Computed values

crystal & symmetry & case & functional & remark & result \\
\hline
Sc$_{2}$AuIn & No. 123 & under 0.5 GPa pressure & DFT-LDA & - & density of electronic states g(E) within roughly 0.2 eV on either side of the Fermi level 0.773 states/eV per atom \\
HfSnO & No. 156 & - & DFT-LDA & - & density of electronic states g(E) within roughly 0.2 eV on either side of the Fermi level 0.299 states/eV per atom; average electron speed at the Fermi level 6.855 10⁵ m/s \\
Ag$_{2}$Au & No. 139 & using the Pd$_{2}$Au cell parameters & rSCAN & - & density of electronic states g(E) within roughly 0.2 eV on either side of the Fermi level 0.257 states/eV per atom; average electron speed at the Fermi level 12.55 10⁵ m/s \\
TiMoCu2 & Imm2 & - & r2SCAN meta-GGA & - & density of electronic states g(E) within roughly 0.2 eV on either side of the Fermi level 1.025 states/eV per atom; average electron speed at the Fermi level 2.005 10⁵ m/s; directionally averaged bare plasma frequency 3.508 eV; orientation-averaged ρλ product 11.47 10⁻¹⁶ Ω m² \\
AgCuO$_{2}$ & No. 47 & - & DFT-LDA & - & density of electronic states g(E) within roughly 0.2 eV on either side of the Fermi level 0.485 states/eV per atom; average electron speed at the Fermi level 3.369 10⁵ m/s \\
Mg7Sn & P-6m2 & - & BEEF-vdW & doubtful: the k-mesh, or the interpolation on it, may be too coarse & density of electronic states g(E) within roughly 0.2 eV on either side of the Fermi level 0.458 states/eV per atom \\
Zr2Ti2GeSi & P4mm & +1% biaxial strain in the (001) plane & LAK & - & density of electronic states g(E) within roughly 0.2 eV on either side of the Fermi level 0.819 states/eV per atom; strain energy E$_{s}$ 2.951 meV/atom; mean biaxial stress (tension positive) 2.636 GPa \\
YAu$_{2}$Cd & No. 225 & - & r2SCAN meta-GGA & - & density of electronic states g(E) within roughly 0.2 eV on either side of the Fermi level 0.501 states/eV per atom; average electron speed at the Fermi level 7.721 10⁵ m/s \\
CuAl$_{4}$ & No. 139 & - & WC & - & density of electronic states g(E) within roughly 0.2 eV on either side of the Fermi level 0.350 states/eV per atom \\
ordered LaSn$_{0.25}$Ge$_{0.75}$ & No. 8 & -2% biaxial strain parallel to (010) & TASK & - & density of electronic states g(E) within roughly 0.2 eV on either side of the Fermi level 0.725 states/eV per atom \\
TiTa3Si2 & Fmm2 & +1.5% biaxial strain in the (001) plane, other dimensions held & HSEsol & - & density of electronic states g(E) within roughly 0.2 eV on either side of the Fermi level 0.446 states/eV per atom; strain energy E$_{s}$ 11.19 meV/atom; mean biaxial stress (tension positive) 7.442 GPa \\
PdCd & No. 123 & - & HSE03+SOC & - & density of electronic states g(E) within roughly 0.2 eV on either side of the Fermi level 0.247 states/eV per atom; average electron speed at the Fermi level 11.38 10⁵ m/s \\
AlB2-type VB2 & P6/mmm & +3% uniaxial strain along [0001], other dimensions held & rSCAN & - & density of electronic states g(E) within roughly 0.2 eV on either side of the Fermi level 0.427 states/eV per atom; average electron speed at the Fermi level 4.806 10⁵ m/s \\
BaCdSn & No. 194 & - & WC & - & density of electronic states g(E) within roughly 0.2 eV on either side of the Fermi level 0.136 states/eV per atom \\
rutile NbO$_{2}$ & - & - & PBEsol+SOC & - & density of electronic states g(E) within roughly 0.2 eV on either side of the Fermi level 0.497 states/eV per atom \\
SrMgSn$_{2}$Al & No. 119 & - & DFT-LDA & - & density of electronic states g(E) within roughly 0.2 eV on either side of the Fermi level 0.347 states/eV per atom \\
Nb$_{2}$W$_{2}$TiC$_{5}$ & No. 156 & - & WC & - & density of electronic states g(E) within roughly 0.2 eV on either side of the Fermi level 0.511 states/eV per atom \\
TiPtS3Se & P3m1 & +1.6% biaxial strain in the (0001) plane & DFT-LDA & - & density of electronic states g(E) within roughly 0.2 eV on either side of the Fermi level 0.366 states/eV per atom; strain energy E$_{s}$ 4.914 meV/atom; mean biaxial stress (tension positive) 2.729 GPa \\
RuAgO3 & Pmmm & - & r2SCAN+rVV10 & - & density of electronic states g(E) within roughly 0.2 eV on either side of the Fermi level 0.497 states/eV per atom \\
MgLa4Zn & P4/mmm & - & BEEF-vdW & - & density of electronic states g(E) within roughly 0.2 eV on either side of the Fermi level 1.501 states/eV per atom \\
BaAu$_{3}$Ag$_{2}$ & No. 191 & - & DFT (PBEsol) & - & density of electronic states g(E) within roughly 0.2 eV on either side of the Fermi level 0.449 states/eV per atom; Voigt–Reuss–Hill shear modulus 28.22 GPa; Hill Young's modulus E$_{H}$ 76.86 GPa; elastic stiffness coefficient c$_{11}$ 123.3 GPa; elastic stiffness coefficient c$_{12}$ 68.21 GPa; elastic stiffness coefficient c$_{13}$ 75.53 GPa \\
Al$_{5}$Ga & No. 65 & - & r2SCAN+D3(BJ) & - & density of electronic states g(E) within roughly 0.2 eV on either side of the Fermi level 0.374 states/eV per atom \\
YAuZn$_{2}$Ga & No. 119 & - & DFT-LDA & - & density of electronic states g(E) within roughly 0.2 eV on either side of the Fermi level 0.488 states/eV per atom \\
In$_{5}$N$_{3}$Sb$_{2}$ & No. 166 & - & rMS-RPBEl & - & density of electronic states g(E) within roughly 0.2 eV on either side of the Fermi level 0.290 states/eV per atom \\